- PbFCl-type calcium bromide fluoride in P4/nmm: DFT-HSE06 theoretical electronic band gap 6.6 eV
- BaPdSb in P-6m2: DFT-PBEsol electrical resistivity at 300 K 35 μΩ·cm
- indium(II) telluride in P-3m1: r2SCAN+rVV10 ρ_calc 5.63 g/cm3, energy above the convex hull of competing phases -36 meV atom⁻¹, E_coh 3.01 eV per atom [lab value: InTe (I4/mcm): density 6.29 g/cm³ (298 K)]
- Os2AlSi in P21: DFT-r2SCAN ρ_calc 13.30 g/cm3, energy above the convex hull of competing phases 78 meV atom⁻¹, E_coh 6.50 eV per atom, density of states at the Fermi level 0.55 per eV per atom
- LiGeCl3 in R-3: DFT-r2SCAN average volume per atom 25 A^3/atom
- Th2NiAs2Po4 in Amm2: r2SCAN+rVV10 theoretical electronic band gap 0.0 eV
- RbAlSe2 in I-42d: DFT-r2SCAN E_form -1.3 eV per atom
- Sc2TaAlC2 in P63/mmc: DFT-r2SCAN net spin moment 0.0 μB/atom